First-principles data

We ran HSE06 on r2SCAN geometries on an O atom (neighbours Ga at 1.90 Å (which has 3 O), Zn at 1.98 Å (4 O), Zn at 2.02 Å (4 O), In at 2.15 Å (5 O); 2.28 Å from the defect) at an O vacancy (charge +1; the missing O was bonded to 1 In and 2 Ga; nearest metals Ga at 1.5 Å, Ga at 1.7 Å, In at 2.4 Å, In at 3.4 Å and In at 3.7 Å) in amorphous phase of InGaZnO4 (270 K/ps quench) (remark: a learned potential made the glass; this form is never the stable one in HSE06) and found that its s-channel spin population in the atom's projector augmented-wave sphere is 0.007 electrons and its p spin population ρ_p inside the atom's PAW sphere is 0.066 electrons.